First-principles data

Formula & Symmetry & Case & observed & Method & Remark & Result \\
\hline
SrMo$_{2}$TeO$_{9}$ & P2$_{1}$ & - & - & r2SCAN & - & density 5.11 g/cm³; energy above competing phases 31 meV/atom; cohesive energy 5.26 eV/atom \\
AgZnAl & P3m1 & - & - & r2SCAN & - & density 7.00 g/cm³; energy above competing phases 36 meV/atom; cohesive energy 2.65 eV/atom; states at Fermi level 0.29 per eV per atom \\
KLi$_{2}$BO$_{3}$ & Pnma & - & density 2.2 g/cm³ (single crystal, directly measured density) & r2SCAN & - & density 2.28 g/cm³; energy above competing phases -4 meV/atom; cohesive energy 5.00 eV/atom \\
Cs$_{2}$Ni$_{3}$S$_{4}$ & Fmmm & - & - & the RPA on formation and cohesion (on r2SCAN's orbitals) & - & formation energy by the RPA -0.85 eV per atom \\
Li$_{3}$P$_{11}$ & Cm & - & - & rev-vdW-DF2 & - & magnetic moment 0.0 μB per atom \\
Li$_{2}$B$_{2}$S$_{5}$ & Cmcm & - & - & diffusion Monte Carlo on cohesion (with LDA's fixed nodes, against r2SCAN+rVV10) & - & correction by diffusion Monte Carlo to the cohesive energy -0.09 eV per atom \\
Al$_{2}$SnTe & I$\bar{4}$2d & - & - & r2SCAN+rVV10 & - & magnetic moment 0.0 μB per atom \\
Ni2PdP & Cmcm & - & - & r2SCAN, Reuss's bound at 300 K & - & Reuss bulk modulus at 300 K by r2SCAN 186.5 GPa \\
Ca$_{2}$Cu$_{7}$Al$_{3}$ & P2/m & - & - & r2SCAN & - & volume 16 Å³ per atom \\
MgCr$_{3}$VS$_{8}$ & R3m & - & - & HSE06 & - & calculated band gap 1.0 eV \\
LiMgAs & P4/nmm & - & - & derived from the RPA on a second structure type (on r2SCAN's orbitals) & - & absolute RPA energy difference from the half-Heusler form 140 meV per atom \\
ilmenite silver metaantimonate & - & - & - & derived from the RPA on formation and cohesion (on r2SCAN's orbitals) & - & formation energy per O atom by the RPA -1.91 eV \\
SrAg3Sb2 & C2/m & - & - & r2SCAN & - & density 7.33 g/cm³; cohesive energy 2.95 eV/atom; states at Fermi level 0.496 per eV per atom \\
Rb$_{2}$Pb$_{2}$S$_{3}$(3 2 1) surface & I2$_{1}$3 & - & - & r2SCAN+rVV10 & may be polar & surface energy 0.4 J/m² \\
FePd$_{5}$ & Cmmm & - & - & r2SCAN & - & density 11.16 g/cm³; energy above competing phases -4 meV/atom; cohesive energy 4.33 eV/atom; states at Fermi level 0.69 per eV per atom \\
LiNiP3O9 & R3 & - & - & r2SCAN+U & - & volume 14 Å³ per atom \\
ZrP$_{2}$Se$_{6}$ & R3 & - & - & r2SCAN & - & magnetic moment 0.0 μB per atom \\
Ti$_{4}$MnBi$_{2}$ & I4/mcm & - & - & r2SCAN & - & largest atomic moment 2.33 μB; magnetisation 0.08 T; size of the spin polarisation at Fermi level 78 %; lead of parallel spins over the best other order 27 meV per magnetic atom \\
Mn$_{2}$Co$_{3}$Al(01$\bar{1}$1) surface & P$\bar{3}$m1 & - & - & r2SCAN & - & surface energy 2.2 J/m² \\
ordered Mg$_{0.25}$Zn$_{0.75}$S & P$\bar{4}$3m & - & - & G0W0@r2SCAN & - & calculated excess of the least direct gap over the band gap by G0W0, before the exciton 0.00 eV \\
Sn5S6 & C2/m & - & - & r2SCAN & - & density 4.43 g/cm³; energy above competing phases 64 meV/atom; cohesive energy 3.52 eV/atom \\
Fe$_{7}$Al & Fm$\bar{3}$m & - & - & r2SCAN & - & density 7.12 g/cm³; energy above competing phases 80 meV/atom; cohesive energy 4.55 eV/atom; states at Fermi level 0.61 per eV per atom \\
Fe$_{3}$Pd$_{4}$ & I4/mmm & - & - & r2SCAN & - & formation energy -0.1 eV per atom \\
Rb$_{2}$Pb$_{2}$O$_{3}$ & I2$_{1}$3 & - & - & r2SCAN+rVV10 & - & magnetic moment 0.0 μB per atom \\
ZnAl2Se2S2 & Imma & - & - & the Wannier-Mott model (on r2SCAN's masses and permittivity) & by the Wannier-Mott model & calculated binding energy of the exciton that the optical gap counts 0.06 eV \\
La$_{4}$SbSe$_{3}$ & I4/mmm & - & - & r2SCAN+rVV10 & - & volume 30 Å³ per atom \\
CrP$_{2}$Se$_{6}$ & R3 & - & - & r2SCAN+rVV10 & - & volume 24 Å³ per atom \\
ordered MgSn$_{0.5}$Ge$_{0.5}$N$_{2}$(0 0 1) surface & I$\bar{4}$2m & - & - & r2SCAN & may be polar & surface energy 2.0 J/m² \\
ordered Mg$_{0.25}$Cd$_{0.75}$Te & Amm2 & - & - & HSE06 & - & calculated band gap 1.9 eV \\
Cs$_{2}$SiI$_{6}$ & Fm$\bar{3}$m & - & - & AFQMC on cohesion (with the RPA's size correction) & - & cohesive energy by AFQMC 2.652 eV per atom; share of the cohesive energy that comes from correlation 48 % \\
CaCd$_{2}$Sb$_{2}$ & P$\bar{3}$m1 & - & - & r2SCAN+rVV10 & - & bulk modulus 47 GPa \\
Ti5Rh & Cmcm & (101) surface & - & r2SCAN & - & surface energy 1.9 J/m² \\